Simulation summary

When the reaction Si-N + HF → Si-F + H-N of one molecule with one Si-N bond in amorphous SiBCN network in which 8% of the atoms are hydrogen (simulation cell Si$_{28}$B$_{24}$N$_{54}$C$_8$H$_{10}$) (reaction at one typical 1.74 Å bond, where the attacked Si has 4 N ligands and the departing N binds 1 B and 2 Si at 116° and 121° to that bond) is calculated with PBE0-D3(BJ) on r2SCAN+rVV10 geometries (remark: the glass is a bond-switching model; this glass's gap and easiest reactions may be those of defects), the calculated band gap E$_g$ at Γ of the pristine host (no molecule present) is 4.30 eV and the calculated Γ-point band gap of the supercell in the pre-reaction complex is 4.32 eV. When the reaction Si-C + HCl → Si-Cl + H-C of one molecule with one Si-C bond in a-SiCN:H (39 at.% H, Si$_{36}$N$_{22}$C$_{28}$H$_{54}$) (at one 1.89 Å bond picked for a low transition state and for a low product, with the attacked Si bonded to 1 H, 1 N and 2 C, and the leaving C to 1 H and 3 Si at angles of 90°, 110° and 146° to the bond) is calculated with r2SCAN+rVV10 (remark: the glass is a bond-switching model; the highest of 2 saddles), the calculated Γ-point band gap of the cell at the transition state is 2.60 eV.